{"formula": "ZnBeS2", "sg": "Pmn21", "xc": "PET-OMAD-S (machine-learned potential)", "formation energy [eV/atom]": -1.0}
{"formula": "Cs2GeF2Cl4", "sg": "I4/mmm", "xc": "DFT (r2SCAN)", "mean electronic relative permittivity": 2.446, "long-wavelength refractive index (mean over directions)": 1.564}
{"formula": "SrTaN2", "sg": "R-3m", "case": "on the lattice of CaTaN2", "xc": "hybrid DFT (HSE06)", "lowest optical phonon at the zone centre (negative if imaginary) [cm⁻¹]": 144.2}
{"formula": "In2MgSr", "sg": "Fm-3m", "xc": "DFT (r2SCAN)", "volume [Å³/atom]": 28}
{"formula": "Ge4SiC3", "sg": "P3m1", "xc": "DFT (PBEsol)", "lowest optical phonon at the zone centre (negative if imaginary) [cm⁻¹]": 45.81}
{"formula": "Zn2HgCdTe3Se", "sg": "Cm", "xc": "Stillinger-Weber (force field)", "transverse speed of sound in a polycrystal [km/s]": 1.817, "elastic Debye temperature [K]": 196.0}
{"formula": "SnRh3", "sg": "I4/mmm", "case": "(100) biaxial strain, ε∥ = -3%, ε⊥ = 0", "xc": "DFT (r2SCAN)", "mean distance to the nearest neighbour [Å]": 2.669, "shortest distance from Sn to its first shell of neighbours [Å]": 2.667, "longest distance from Sn to its first shell of neighbours [Å]": 2.779}
{"formula": "Zn2CuNiAu2Ti2", "sg": "P-4m2", "xc": "DFT (r2SCAN)", "formation energy [eV/atom]": -0.3}